{"compound": "amorphous-phase InGaZnO4", "system": "11 non-hydroxyl O atoms (those within 4 Å of the defect) at interstitial H (charge -1; as a hydroxyl; nearest metals Zn at 2.6 Å, Ga at 2.7 Å, In at 2.7 Å, Zn at 2.8 Å and Ga at 2.8 Å)", "method": "r²SCAN", "remark": "not checked against measurements; a learned potential made the glass; metals trap two of the electrons, and in HSE06 such forms are almost never as stable as charge +1; without the cell's charged background, about 0.2 eV higher per unit of positive charge", "mean O 1s ΔBE (initial state, same atoms, defective minus defect-free) [eV]": -0.10}